{"formula": "Te52S35Ge13 glass", "xc": "r²SCAN+rVV10", "remark": "a learned potential made the glass; this method failed its lab check; its conductivities tend to be low", "kAF (T = 300 K) [W/(m K)]": 0.133, "thermal diffusivity at 300 K [mm²/s]": 0.109}
{"formula": "Se47Ge21S20Te12 glass", "xc": "r²SCAN+rVV10", "remark": "a learned potential made the glass; its conductivities tend to be high", "Cahill-Watson-Pohl minimum thermal conductivity at T = 300 K [W/(m K)]": 0.25, "high-temperature minimum thermal conductivity (Cahill model) [W/(m K)]": 0.26, "speed of sound (longitudinal) [km s⁻¹]": 2.17, "transverse sound velocity [km s⁻¹]": 1.18}
{"formula": "amorphous As10Se76S14", "xc": "r2SCAN", "remark": "a learned potential made the glass", "static relative permittivity εr": 8.600}
{"formula": "Si0.84Al0.16O0.56N0.91 glass", "xc": "r²SCAN+rVV10", "remark": "a learned potential made the glass", "ρ [g/cm³]": 2.876, "tensile modulus [GPa]": 186.222, "avg. CN of cations": 4.021, "mean bond length ⟨d⟩ [Å]": 1.731, "E_form [eV/atom]": -1.736}
{"formula": "O60Sn20Zn20 glass", "case": "B in an interstitial position, site-averaged", "xc": "r2SCAN", "remark": "the same calculation in HSE06 failed its lab check; a learned potential made the glass; only 2 of 6 sites gave a value", "transition level ε(3+/2+) measured from the VBM [eV]": 1.41, "transition level ε(2+/+) measured from the VBM [eV]": 0.80}
{"formula": "Si0.79Al0.21O1.07N0.55 glass", "xc": "HSE06", "remark": "a learned potential made the glass", "theoretical Eg (with band tails) [eV]": 4.742}
{"formula": "Ge49Se37In14 glass", "xc": "r2SCAN", "remark": "a learned potential made the glass", "static relative permittivity εr": 23.838}
{"formula": "SiO2-ZnO glass (molar ratio 78:22)", "xc": "r²SCAN with HSE06's shift", "remark": "a learned potential made the glass", "theoretical Tauc optical gap [eV]": 5.053, "RI at 633 nm": 1.522}
{"formula": "Se53Te25Ge22 glass", "xc": "r²SCAN+rVV10", "remark": "a learned potential made the glass", "⟨Z*⟩ of Ge [e]": 2.47, "⟨Z*⟩ of Se [e]": -1.09, "⟨Z*⟩ of Te [e]": 0.19}
{"formula": "amorphous Al65Si35 oxynitride with 50% N", "xc": "r²SCAN+rVV10", "remark": "a learned potential made the glass", "specific heat capacity in the harmonic approximation at 100 K [kJ/(kg K)]": 0.198, "specific heat capacity in the harmonic approximation at 150 K [kJ/(kg K)]": 0.364, "specific heat capacity in the harmonic approximation at 200 K [kJ/(kg K)]": 0.514, "specific heat capacity in the harmonic approximation at 250 K [kJ/(kg K)]": 0.641, "specific heat capacity in the harmonic approximation at 300 K [kJ/(kg K)]": 0.745, "specific heat capacity in the harmonic approximation at 400 K [kJ/(kg K)]": 0.895}
{"formula": "Nb2O5-TeO2 glass (molar ratio 15.6:84.4)", "xc": "r²SCAN+rVV10", "remark": "a learned potential made the glass; this method failed its lab check; its conductivities tend to be low", "kAF (T = 300 K) [W/(m K)]": 0.578, "thermal diffusivity at 300 K [mm²/s]": 0.275}
{"formula": "In2O3-SiO2 glass (molar ratio 81.8:18.2)", "xc": "r²SCAN+rVV10", "remark": "a learned potential made the glass", "high-frequency dielectric constant": 4.26, "total static dielectric constant": 16.0}